DFT results

crystal	symmetry	case	functional	remark	result
NH$_{2}$/NH-terminated β-Si$_{3}$N$_{4}$(0001) (6.0 NH$_{2}$ nm⁻², 6.0 NH nm⁻²)	-	band of the symmetric N-H stretch of weakly hydrogen-bonded NH2 bonded to Si (one mode per cell) at the reacting site after the step N-H* + Ru(EtCp)(dmpd) → N-Ru(EtCp)* + Hdmpd (dmpd = 2,4-dimethylpentadienyl), cell covering 1.5 square nanometres	rev-vdW-DF2	such values missed their lab check in r2SCAN+rVV10; the product may have lower forms	harmonic wavenumber 3337 cm-1
tantalum mononitride	No. 187	iron at an interstitial site (Fe$_{\mathrm{i}}$)	DFT-r2SCAN	not checked against measurements	solution energy (against bulk Fe) 7.51 eV
amorphous In-Zn oxide (In:Zn = 5:1)	-	H atom (of a hydroxyl; nearest O at 0.975 and 1.98 Å; its O has In at 2.18 Å (which has 6 O), In at 2.29 Å (6 O), In at 2.56 Å (6 O)) at interstitial H (charge +1; as a hydroxyl; nearest metals Zn at 2.5 Å, In at 2.6 Å, In at 2.7 Å, In at 2.9 Å and In at 3.1 Å)	HSE06 on r2SCAN geometries	such values missed their lab check, which had only other elements; a learned potential made the glass	quadrupole coupling C_Q of ²H 0.267 MHz; field-gradient asymmetry η 0.01
amorphous indium-zinc oxide (1:3 In:Zn)	-	O atom (bonded to 2 In and 2 Zn; 3.86 Å from the defect) at interstitial H (charge -1; as a hydroxyl; nearest metals Zn at 2.3 Å, Zn at 2.4 Å, Zn at 2.4 Å, In at 2.7 Å and Zn at 2.8 Å)	DFT-r2SCAN	not checked against measurements; a learned potential made the glass; it may ionize in a larger cell; metals trap two of the electrons, and in HSE06 such forms are almost never as stable as charge +1; includes a lasting rearrangement of the glass; without the cell's charged background, about 0.2 eV higher per unit of positive charge; with the core hole its sign may differ	initial-state O 1s binding-energy shift (relative to its element's mean in the defect-free film) -0.05 eV; initial-state O 1s binding-energy shift (relative to the same atom without the defect) -0.20 eV
gas-phase dissociative ionization e⁻ + SbMe2(NHtBu) → SbMe(NHtBu) + CH3⁺ + 2 e⁻	-	-	r2SCAN-D4//ωB97X-D3(BJ)	not checked against measurements	thermochemical threshold energy at 0 K 12.35 eV
antimonselite (antimony(III) selenide)	-	molybdenum replacing antimony (MoSb), Wyckoff position 4c, coordinated by 5 Se at an average distance of 2.84 Å	r2SCAN+rVV10	this charge state isn't settled	distance from the Mo atom to its nearest neighbour, Se (charge +3) 2.28 Å; displacement of the Mo atom from the lattice site (charge +3) 0.70 Å; distance from the Mo atom to its nearest neighbour, Se (charge +2) 2.28 Å; displacement of the Mo atom from the lattice site (charge +2) 0.77 Å; distance from the Mo atom to its nearest neighbour, Se (charge 0) 2.48 Å; displacement of the Mo atom from the lattice site (charge 0) 0.28 Å
a-In–Ga–Zn–O with cation ratio In:Ga:Zn = 2:3:1	-	O atom (bonded to 1 In, 2 Ga and 1 Zn; 3.74 Å from the defect) at interstitial H (charge +1; as a hydroxyl; nearest metals Ga at 2.5 Å, In at 2.6 Å, In at 2.6 Å, In at 2.8 Å and Zn at 3.2 Å)	DFT-r2SCAN	such values missed their lab check; a learned potential made the glass; includes a lasting rearrangement of the glass	quadrupole coupling C_Q of ¹⁷O -1.42 MHz; field-gradient asymmetry η 0.26
2H-tungsten(IV) selenide	-	nitrogen–tantalum complex (NSe–TaW), 2H polytype, at the measured lattice, charge 0, Cs symmetry, local vibrational mode: the 3rd highest of 4	DFT-HSE06	-	harmonic wavenumber 550 cm-1
ScF$_{3}$(100) slab at its fivefold-coordinated site	-	ligand transfer F* + In(CH3)3 → CH3* + InF(CH3)2, which hands CH3 to a top Sc atom (originally bonded to 5 F), simulation cell with a 1.62 nm² cross-section parallel to the surface	r2SCAN+rVV10	-	zero-point correction to the adsorption energy before reaction 0.03 eV
clean (001) face of HfO$_{2}$ in the monoclinic phase	-	surface Hf atom (bonded to 4 O, and to 5 C of the adsorbate; 0.7 Å below the adsorbate-free surface's top heavy atom) beside intact adsorbed Ru(EtCp)2, 0.95 nm⁻² coverage	HSE06 ΔSCF on r2SCAN+rVV10 geometries	its lab check passed, but had no case like this; the surface is metastable, as it has a lower form; partly dissociated, with a bond stretched by over 18%; a bond of the surface opens; less sure for a transition metal in a compound	core-level Hf 4f7/2 binding-energy shift (relative to the substrate's own line) -0.28 eV
a 5-atom Nb cluster on α-cristobalite SiO2(101) with 2.4 OSiMe3 and 2.4 OH per nm²	-	lowest form found, unreacted with the surface	DFT-PBEsol	the same calculation in r2SCAN+rVV10 missed its lab check; may include a change of the surface itself; an atom lies within the surface; rests on an intact structure that is metastable against reacting with the surface	energy per atom relative to the bulk metal 2.91 eV
B-for-Si substitution at the Σ5 (210)[001] symmetric tilt boundary in diamond-cubic Si	-	solute on the Si sublattice 1.9 Å from the boundary plane, charge state 0, coverage one atom per 0.99 nm²	DFT-r2SCAN	not checked against measurements; a carrier is delocalized, so it depends on the cell's size	segregation energy from a substitutional site in bulk Si (negative if bound) -0.12 eV
amorphous indium-zinc oxide (2:1 In:Zn)	-	H on metal at interstitial H (charge -1)	DFT-r2SCAN	such values missed their lab check, which had only other elements; a learned potential made the glass; some sites may ionize in a larger cell; some sites aren't minima in HSE06; some sites include a lasting rearrangement of the glass; most sites probably have a lower form	size of the quadrupole coupling C_Q of ²H (mean over 33 sites) 0.053 MHz; size of the quadrupole coupling C_Q of ²H (lowest of 33 sites) 0.019 MHz; size of the quadrupole coupling C_Q of ²H (highest of 33 sites) 0.084 MHz; scatter (1σ) of the size of the quadrupole coupling C_Q of ²H (over 33 sites) 0.016 MHz; size of the quadrupole coupling C_Q of ²H (mean over the 13 sites where it's bonded to 2 In) 0.055 MHz; size of the quadrupole coupling C_Q of ²H (mean over the 9 sites where it's bonded to 1 In and 1 Zn) 0.057 MHz
ordered Mg$_{0.5}$Zn$_{0.5}$O	No. 26	boron replacing magnesium (BMg), alloy with ordered site occupancies, growth conditions best suited to forming the defect, μ_B − μ_B(elemental) = -2.01 eV, μ_Mg − μ_Mg(elemental) = -2.66 eV	r2SCAN with HSE06 band edges	the host itself is unstable; the chemical potentials are unsure; not checked against measurements	formation energy with Fermi level at valence band top (charge +1) -1.89 eV; formation energy with Fermi level in mid gap 0.04 eV
gas-phase dissociative electron attachment e⁻ + MgCp(iPr) → Mg(iPr)⁻ + Cp	-	-	ωB97M-V//ωB97X-D3(BJ)	not checked against measurements	thermochemical threshold energy at 0 K 2.69 eV
a-In–Ga–Zn–O with cation ratio In:Ga:Zn = 2:1:3	-	Ga atom (bonded to 4 O; 3.20 Å from the defect) at an O vacancy holding one H (charge +1; as H on metal; the missing O was bonded to 1 In, 1 Ga and 1 Zn; nearest metals Zn at 1.9 Å, In at 2.2 Å, In at 3.0 Å, Zn at 3.1 Å and Zn at 3.1 Å)	LAK on r2SCAN geometries	such values missed their lab check; a learned potential made the glass; includes a lasting rearrangement of the glass	quadrupole coupling C_Q of ⁷¹Ga 13.8 MHz